When the reaction Ni(acac)2(g) + 8 O2(g) → Ni(s) + 10 CO2(g) + 7 H2(g) (acac: acetylacetonate) is calculated with rev-vdW-DF2 (remark: this method missed its lab check, putting depositions too far uphill), the ΔE_elec of reaction is -30.12 eV, the reaction free energy at 200 °C with each gas at 1 bar is -35.82 eV, the reaction free energy at 300 °C with each gas at 1 bar is -36.76 eV and the reaction free energy at 400 °C with each gas at 1 bar is -37.72 eV.

We ran DFT (r2SCAN) on a Zn atom (bonded to 4 O; 3.86 Å from the defect) at interstitial H (charge -1; as H on metal; nearest metals Ga at 1.6 Å, Zn at 1.8 Å, In at 2.5 Å, Zn at 2.7 Å and Ga at 3.1 Å) in a-In–Ga–Zn–O with cation ratio In:Ga:Zn = 4:1:1 (remark: such values missed their lab check; a learned potential made the glass; usually not the lowest form at this charge; includes a lasting rearrangement of the glass; the sign means little, as η is near 1) and found that its ⁶⁷Zn quadrupole coupling constant (C_Q) is 24.8 MHz and its electric field gradient asymmetry parameter is 0.99.

We ran ωB97M-V/SMD//B3LYP-D4 on aqueous In-O scission with F⁻ as the etching species (InCl2(H2O)-OIn(OH)2(H2O) cluster for In2O3) (3 additional explicit H₂O, etchant at 1 mol L⁻¹, path starting with binding of the new group at the metal center) (remark: this method missed its lab check; includes the metal's uptake of water; the metal may hold too few waters; forms with a further bridge, which can be much lower, were left out) and found that its Eel(reactant complex) − Eel(separated reactants) is -141.1 kJ/mol, its electronic energy of TS1 (In–F bond formation) relative to the isolated reactants is -100.2 kJ/mol, its electronic energy, with respect to the isolated reactants, of the intermediate with the bond unbroken and a new group other than H2O bound to the metal centre is -144.2 kJ/mol, its electronic energy of the indium–oxygen bond cleavage transition state (TS2) referenced to the infinitely separated reactants is -102.1 kJ/mol and its electronic energy of the post-reaction complex with respect to the separated reactants is -102.2 kJ/mol.

We ran rev-vdW-DF2 on a 3-atom tantalum cluster adsorbed on the α-cristobalite SiO2(101) surface bearing 2.4 trimethylsiloxy and 2.4 OH groups per nm² (lowest-energy structure found, unreacted with the surface) (remark: the same calculation in r2SCAN+rVV10 missed its lab check; an atom lies within the surface; may include a change of the surface itself; rests on an intact structure that is metastable against reacting with the surface) and found that its detachment energy of one atom to an isolated adatom is 5.24 eV.

When a shorted capacitor of polar (Pca21) Hf0.5Zr0.5O2 (001) between Mo(110) electrodes (8 cation planes thick, ordered alloy, bcc Mo strained to fit the film, abrupt single-domain model, polarization counted from cubic fluorite, with V in place of all the outermost cations and 1/2 O added for each outermost cation at its top interface) is calculated with PBEsol on r²SCAN+rVV10 geometries (remark: not checked against measurements; sensitive to spin), the change in mean electron barrier of both interfaces on polarization reversal (Pup − P_down) is 0.15 eV.

When an In atom (bonded to 5 O; 3.27 Å from the defect) at interstitial H (charge -1; as H on metal; nearest metals Ga at 1.7 Å, Ga at 2.0 Å, In at 3.1 Å, In at 3.1 Å and In at 3.3 Å) in amorphous In-Ga oxide (In:Ga = 1:1) is calculated with DFT (r2SCAN) (remark: not checked against measurements; a learned potential made the glass; usually not the lowest form at this charge; without the cell's charged background, about 0.2 eV higher per unit of positive charge; with the core hole its sign may differ), the initial-state In 1s core-level binding energy shift relative to the In average in the defect-free film is 0.23 eV and the initial-state ΔBE(In 1s) vs. the same atom without the defect is -0.04 eV.

We ran rev-vdW-DF2 on the band of the antisymmetric deformation of CH3 bonded to Si (6 modes per cell) at the reacting site after the step SiMe3(NMe2) → SiMe3* + NMe2* on clean h-La2O3(0001) surface (1.2 nm² supercell) (remark: not checked against measurements; the product may have lower forms) and found that its out-of-plane IR intensity per cell is 11 km/mol.

When the aqueous oxidation of the Si-H bond of Si(SiH3)F2-H (a cluster model of silicon) by HO2⁻ (3 further explicit waters, etchant at 1 mol/L, multistep oxidation) is calculated with r²SCAN-D4/SMD//B3LYP-D4 (remark: this method missed its lab check), the effective activation Gibbs energy at 25 °C (maximum rise above the lowest preceding minimum, reactants included) is 65.1 kJ/mol and the lg(k/s⁻¹) per bond from Eyring theory at 25 °C and c(etchant) = 1 mol/L is 1.4.

We ran PBEsol on HSE06 geometries on an In–In defect pair (In_{Hf}–In_{Hf}) in monoclinic HfO2 (P21/c, no. 14) (charge -1, spin 1/2, about C1 symmetry, nucleus: Hf with 7 O at 2.04 to 2.27 Å, 4.78 Å from the atom with the most spin) (remark: this charge is never the stable one; the isotropic part lacks core polarization) and found that its A_iso(¹⁷⁷Hf) is 0.79 MHz and its dipolar ¹⁷⁷Hf hyperfine coupling constant T (A∥ = a_iso + 2T) is 0.90 MHz.

We ran rev-vdW-DF2 on the band of the C-H stretch of CH3 bonded to N (the lower in wavenumber of 2 such; one mode per cell) at the reacting site after the step SiMe3(NMe2) → SiMe3* + NMe2* on bare Al(111) (1.1 nm² cell) (remark: the product may have lower forms) and found that its mean bond distance of the stretching bonds is 1.113 angstrom.

When the gas-phase abstraction In(CH3)3 + CF3 → In(CH2)(CH3)2 + CHF3 is calculated with transition-state theory with Eckart tunneling on PW6B95-D3(BJ)//ωB97X-D3(BJ), the log10 rate constant (cm3 molecule-1 s-1, 100 °C, high-P limit) is -18.0, the log10 rate constant (cm3 molecule-1 s-1, 200 °C, high-P limit) is -17.4, the log10 rate constant (cm3 molecule-1 s-1, 300 °C, high-P limit) is -17.0 and the log10 rate constant (cm3 molecule-1 s-1, 400 °C, high-P limit) is -16.6.

When the CH3CH(CH3)OH* → CH3CH(CH3)O* + H* step on the (0001) facet of Ru precovered with 1.3 DMPD per nm² (1.59 nm² cell, dmpd: 2,4-dimethylpentadienyl) is calculated with harmonic transition-state theory on rev-vdW-DF2 (remark: this method missed its lab check on clean surfaces' barriers; may be too fast, as any rise to the separated fragments isn't counted), the log10(kf/s⁻¹) at 200 °C is 8.8, the log10(kf/s⁻¹) at 300 °C is 9.5 and the log10(kf/s⁻¹) at 400 °C is 10.0.